Calculated properties

hcp Ru (P63/mmc), at 600 K
functional: r2SCAN meta-GGA
third-order force as a percentage of the second-order force for classical thermal displacements: 17
100 × τ_4ph⁻¹/τ_total⁻¹ for heat-carrying modes: 27
percentage of κ_lat carried by phonon coherences: 0.00

nevskite (BiSe) (P-3m1, #164), 300 K
functional: r²SCAN+rVV10
third-order force as a percentage of the second-order force for classical thermal displacements: 21
100 × τ_4ph⁻¹/τ_total⁻¹ for heat-carrying modes: 11
percentage of κ_lat carried by phonon coherences: 10

Ba3Sn2 (P43212), at 300 K
functional: r2SCAN meta-GGA
third-order force as a percentage of the second-order force for classical thermal displacements: 20
100 × τ_4ph⁻¹/τ_total⁻¹ for heat-carrying modes: 7
percentage of κ_lat carried by phonon coherences: 19

2H-ScCuO2, 600 K
functional: r2SCAN meta-GGA
third-order force as a percentage of the second-order force for classical thermal displacements: 26
100 × τ_4ph⁻¹/τ_total⁻¹ for heat-carrying modes: 21
percentage of κ_lat carried by phonon coherences: 3

monoclinic AlBa2GeP (P21/m, #11), 600 K
functional: r²SCAN+rVV10
third-order force as a percentage of the second-order force for classical thermal displacements: 29
100 × τ_4ph⁻¹/τ_total⁻¹ for heat-carrying modes: 18
percentage of κ_lat carried by phonon coherences: 9

triclinic terbium osmium iodide Tb6OsI10 (P-1, #2), 600 K
functional: r²SCAN+rVV10
third-order force as a percentage of the second-order force for classical thermal displacements: 26
100 × τ_4ph⁻¹/τ_total⁻¹ for heat-carrying modes: 13
percentage of κ_lat carried by phonon coherences: 23

orthorhombic NbO2I (Pnma, #62), 600 K
functional: r²SCAN+rVV10
third-order force as a percentage of the second-order force for classical thermal displacements: 20
100 × τ_4ph⁻¹/τ_total⁻¹ for heat-carrying modes: 13
percentage of κ_lat carried by phonon coherences: 6

monoclinic strontium rhodium fluoride Sr2RhF7 (P21/c, #14), 300 K
functional: r2SCAN meta-GGA
third-order force as a percentage of the second-order force for classical thermal displacements: 19
100 × τ_4ph⁻¹/τ_total⁻¹ for heat-carrying modes: 13
percentage of κ_lat carried by phonon coherences: 37

Cs3Cr2Cl9 (P63/mmc), at 300 K
functional: r²SCAN+U+rVV10
third-order force as a percentage of the second-order force for classical thermal displacements: 21
100 × τ_4ph⁻¹/τ_total⁻¹ for heat-carrying modes: 12
percentage of κ_lat carried by phonon coherences: 16

ZnIn2SnO6 (R3), at 600 K
functional: r2SCAN meta-GGA
third-order force as a percentage of the second-order force for classical thermal displacements: 22
100 × τ_4ph⁻¹/τ_total⁻¹ for heat-carrying modes: 15
percentage of κ_lat carried by phonon coherences: 15

stannite SnHgCu2Se4, 300 K
functional: r2SCAN meta-GGA
third-order force as a percentage of the second-order force for classical thermal displacements: 24
100 × τ_4ph⁻¹/τ_total⁻¹ for heat-carrying modes: 29
percentage of κ_lat carried by phonon coherences: 5

hexagonal calcium gallium arsenide CaGa2As2 (P63/mmc, #194), 600 K
functional: r2SCAN meta-GGA
third-order force as a percentage of the second-order force for classical thermal displacements: 26
100 × τ_4ph⁻¹/τ_total⁻¹ for heat-carrying modes: 12
percentage of κ_lat carried by phonon coherences: 7

trigonal calcium magnesium nickel fluoride CaMgNiF6 (P-31c, #163), 600 K
functional: r²SCAN+U
third-order force as a percentage of the second-order force for classical thermal displacements: 30
100 × τ_4ph⁻¹/τ_total⁻¹ for heat-carrying modes: 14
percentage of κ_lat carried by phonon coherences: 20

monoclinic TbKGeS4 (P21, #4), 600 K
functional: r²SCAN+rVV10
third-order force as a percentage of the second-order force for classical thermal displacements: 26
100 × τ_4ph⁻¹/τ_total⁻¹ for heat-carrying modes: 18
percentage of κ_lat carried by phonon coherences: 28

Sr3Te2S (P-3m1), at 300 K
functional: r²SCAN+rVV10
third-order force as a percentage of the second-order force for classical thermal displacements: 20
100 × τ_4ph⁻¹/τ_total⁻¹ for heat-carrying modes: 9
percentage of κ_lat carried by phonon coherences: 3

monoclinic calcium arsenide CaAs2 (P21/m, #11), 300 K
functional: r2SCAN meta-GGA
third-order force as a percentage of the second-order force for classical thermal displacements: 22
100 × τ_4ph⁻¹/τ_total⁻¹ for heat-carrying modes: 5
percentage of κ_lat carried by phonon coherences: 3

tetragonal barium lanthanum palladium oxide BaLa2PdO5 (P4/mbm, #127), 600 K
functional: r2SCAN meta-GGA
third-order force as a percentage of the second-order force for classical thermal displacements: 22
100 × τ_4ph⁻¹/τ_total⁻¹ for heat-carrying modes: 21
percentage of κ_lat carried by phonon coherences: 36

YRhTe (F-43m), at 300 K
functional: r2SCAN meta-GGA
third-order force as a percentage of the second-order force for classical thermal displacements: 16
100 × τ_4ph⁻¹/τ_total⁻¹ for heat-carrying modes: 12
percentage of κ_lat carried by phonon coherences: 1

rhombohedral gadolinium oxide Gd2O3 (R-3c, #167), 600 K
functional: r2SCAN meta-GGA
third-order force as a percentage of the second-order force for classical thermal displacements: 22
100 × τ_4ph⁻¹/τ_total⁻¹ for heat-carrying modes: 7
percentage of κ_lat carried by phonon coherences: 9

monoclinic MnGeS3 (P21/c, #14), 300 K
functional: r²SCAN+rVV10
third-order force as a percentage of the second-order force for classical thermal displacements: 18
100 × τ_4ph⁻¹/τ_total⁻¹ for heat-carrying modes: 13
percentage of κ_lat carried by phonon coherences: 8

trigonal BiSiTe3 (P-31m, #162), 600 K
functional: r²SCAN+rVV10
third-order force as a percentage of the second-order force for classical thermal displacements: 27
100 × τ_4ph⁻¹/τ_total⁻¹ for heat-carrying modes: 14
percentage of κ_lat carried by phonon coherences: 8

Sc6MoO12 (R-3), at 600 K
functional: r2SCAN meta-GGA
third-order force as a percentage of the second-order force for classical thermal displacements: 21
100 × τ_4ph⁻¹/τ_total⁻¹ for heat-carrying modes: 18
percentage of κ_lat carried by phonon coherences: 42

tetragonal magnesium cobalt vanadium oxide Mg14CoVO16 (P4/mmm, #123), 600 K
functional: r²SCAN+U
third-order force as a percentage of the second-order force for classical thermal displacements: 18
100 × τ_4ph⁻¹/τ_total⁻¹ for heat-carrying modes: 10

rhombohedral yttrium indium oxide Y3InO6 (R-3, #148), 600 K
functional: r2SCAN meta-GGA
third-order force as a percentage of the second-order force for classical thermal displacements: 21
100 × τ_4ph⁻¹/τ_total⁻¹ for heat-carrying modes: 5
percentage of κ_lat carried by phonon coherences: 13